Computed values

| crystal | symmetry | case | theory | remark | result |
|---|---|---|---|---|---|
| PdAu | #74 | - | EAM (force field) | - | energy relative to the R-3m order -5.213 meV/atom |
| BaBi2 | P21/m | - | HSE06 | - | density of states within about 0.2 eV of the Fermi level 0.093 states/eV per atom |
| C10H4Cl2N2S | #2 | under 3 GPa pressure | HSE06+D3 | doubtful | hole mass (harmonic mean over directions) 1.188 m_e |
| C4H12I4N2 | #2 | under 3 GPa pressure | DD-r2SCANH | - | calculated band gap 3.28 eV |
| In2MnZnF6 | Fm-3m | -3% uniaxial strain along [110] | HSE06 | - | calculated band gap 3.62 eV |
| TcF6 | #148 | - | PBEsol+DMFT | - | largest lasting moment of a d shell in the paramagnet 0.868 μB; largest instantaneous moment of a d shell 1.648 μB |
| Zn2CdHg2Se2Te3 | #1 | P1-ordered, unlike-pair fraction 59% | PET-OMAD-S (machine-learned potential) | - | volume 29.3 Å³/atom |
| TiSn3S8 | #166 | - | PBEsol0 | - | calculated smallest direct gap 2.114 eV |
| Li2Y2SiS6 | #9 | - | SevenNet-0 (machine-learned potential) | - | shear modulus (Hill average) 12.08 GPa; Young's modulus (Hill average) 32.20 GPa; Poisson's ratio (Hill average) 0.333; longitudinal speed of sound in a polycrystal 4.174 km/s; transverse speed of sound in a polycrystal 2.088 km/s; elastic Debye temperature 247.2 K |
| Mn3GaVSe8 | #160 | - | PET-OMat-S (machine-learned potential) | - | formation energy -0.55 eV/atom |
| AgAl4 | #166 | - | HSE06 | - | density of states within about 0.2 eV of the Fermi level 0.252 states/eV per atom |
| FePt2Ni | #123 | ε_biax = -0.75% in the (001) plane | r2SCAN+SOC | - | net magnetic moment 1.26 μB/atom |